First-principles data

amorphous oxide with a metal composition of In:Ga:Zn = 1:4:1, O atom (bonded to 1 In and 3 Ga; 3.35 Å from the defect) at an O vacancy (charge 0; the missing O was bonded to 1 In and 2 Ga; nearest metals Ga at 1.8 Å, In at 1.8 Å, Ga at 2.6 Å, Ga at 3.3 Å and Ga at 3.3 Å)
functional: r2SCAN meta-GGA
remark: such values missed their lab check; a learned potential made the glass
nuclear quadrupole coupling constant C_Q of ¹⁷O: 2.56 MHz
electric field gradient asymmetry parameter: 0.46

amorphous GaZnO_x (Ga/Zn = 2/1), O atom (bonded to 2 Ga and 1 Zn; 3.38 Å from the defect) at interstitial H (charge +1; as a hydroxyl; nearest metals Ga at 2.2 Å, Ga at 2.4 Å, Ga at 2.6 Å, Ga at 3.1 Å and Zn at 3.3 Å)
functional: HSE06 on r²SCAN geometries
remark: such values missed their lab check; a learned potential made the glass
nuclear quadrupole coupling constant C_Q of ¹⁷O: 6.53 MHz

amorphous InGaO_x (In/Ga = 1/5), O atom (bonded to 2 In and 1 Ga; to 1 In and 2 Ga without the defect; 3.42 Å from the defect) at an O vacancy (charge 0; the missing O was bonded to 3 Ga; nearest metals Ga at 1.5 Å, Ga at 1.5 Å, Ga at 3.4 Å, Ga at 3.7 Å and Ga at 3.7 Å)
functional: HSE06 on r²SCAN geometries
remark: such values missed their lab check; a learned potential made the glass; includes a lasting rearrangement of the glass; the sign means little, as η is near 1
nuclear quadrupole coupling constant C_Q of ¹⁷O: -3.79 MHz

amorphous GaZnO_x (Ga/Zn = 5/1), O atom (bonded to 3 Ga at 1.84 to 2.01 Å) (the lower in coupling of 2 such), defect-free quenched configuration #8
functional: r2SCAN meta-GGA
remark: such values missed their lab check; a learned potential made the glass
nuclear quadrupole coupling constant C_Q of ¹⁷O: 3.67 MHz
electric field gradient asymmetry parameter: 0.61

amorphous InGaO_x (In/Ga = 1/2), O atom (bonded to 3 In and 1 Ga; 3.68 Å from the defect) at interstitial H (charge +1; as a hydroxyl; nearest metals Ga at 2.4 Å, In at 2.6 Å, In at 2.7 Å, In at 3.0 Å and Ga at 3.1 Å)
functional: LAK on r²SCAN geometries
remark: such values missed their lab check; a learned potential made the glass
nuclear quadrupole coupling constant C_Q of ¹⁷O: 2.13 MHz

amorphous GaZnO_x (Ga/Zn = 1/1), O atom (bonded to 2 Ga and 1 Zn at 1.81 to 1.98 Å), defect-free quenched configuration #3
functional: r2SCAN meta-GGA
remark: such values missed their lab check; a learned potential made the glass
nuclear quadrupole coupling constant C_Q of ¹⁷O: 5.14 MHz
electric field gradient asymmetry parameter: 0.57

amorphous In-Ga-Zn oxide (In:Ga:Zn = 3:1:1), O atom (bonded to 2 In and 1 Ga at 1.85 to 2.12 Å), defect-free, quenched sample 6
functional: r2SCAN meta-GGA
remark: such values missed their lab check; a learned potential made the glass
nuclear quadrupole coupling constant C_Q of ¹⁷O: 5.18 MHz
electric field gradient asymmetry parameter: 0.57

amorphous oxide with a metal composition of In:Ga:Zn = 2:1:3, O atom (bonded to 3 In and 1 Zn; 3.07 Å from the defect) at interstitial H (charge -1; as a hydroxyl; nearest metals In at 2.5 Å, In at 2.5 Å, Zn at 2.9 Å, In at 2.9 Å and Zn at 3.0 Å)
functional: LAK on r²SCAN geometries
remark: such values missed their lab check; a learned potential made the glass; metals trap two of the electrons, and in HSE06 such forms are almost never as stable as charge +1; includes a lasting rearrangement of the glass
nuclear quadrupole coupling constant C_Q of ¹⁷O: 3.32 MHz

amorphous In-Zn oxide (In:Zn = 5:1), O atom (bonded to 3 In and 1 Zn at 1.99 to 2.22 Å), defect-free, quenched sample 5
functional: r2SCAN meta-GGA
remark: such values missed their lab check; a learned potential made the glass
nuclear quadrupole coupling constant C_Q of ¹⁷O: -1.18 MHz
electric field gradient asymmetry parameter: 0.74

amorphous GaZnO_x (Ga/Zn = 1/5), O atom (bonded to 2 Ga and 2 Zn; to 2 Ga and 1 Zn without the defect; 2.33 Å from the defect) at an O vacancy holding one H (charge +1; as H on metal; the missing O was bonded to 1 Ga and 3 Zn; nearest metals Ga at 1.8 Å, Zn at 2.0 Å, Zn at 2.5 Å, Zn at 2.7 Å and Ga at 3.2 Å)
functional: HSE06 on r²SCAN geometries
remark: such values missed their lab check; a learned potential made the glass
nuclear quadrupole coupling constant C_Q of ¹⁷O: -3.94 MHz

amorphous oxide with a metal composition of In:Ga:Zn = 3:2:1, O atom (bonded to 2 In and 1 Zn; 3.62 Å from the defect) at interstitial H (charge -1; as H on metal; nearest metals In at 1.8 Å, In at 2.2 Å, Ga at 3.0 Å, Zn at 3.6 Å and In at 3.7 Å)
functional: r2SCAN meta-GGA
remark: such values missed their lab check; a learned potential made the glass; usually not the lowest form at this charge; includes a lasting rearrangement of the glass
nuclear quadrupole coupling constant C_Q of ¹⁷O: 3.87 MHz
electric field gradient asymmetry parameter: 0.62

amorphous GaZnO_x (Ga/Zn = 1/2), O atom (bonded to 1 Ga and 3 Zn; 3.61 Å from the defect) at interstitial H (charge -1; as a hydroxyl; nearest metals Zn at 2.4 Å, Ga at 2.6 Å, Zn at 2.6 Å, Ga at 2.6 Å and Zn at 3.0 Å)
functional: r2SCAN meta-GGA
remark: such values missed their lab check; a learned potential made the glass; metals trap two of the electrons, and in HSE06 such forms are almost never as stable as charge +1
nuclear quadrupole coupling constant C_Q of ¹⁷O: -3.45 MHz
electric field gradient asymmetry parameter: 0.08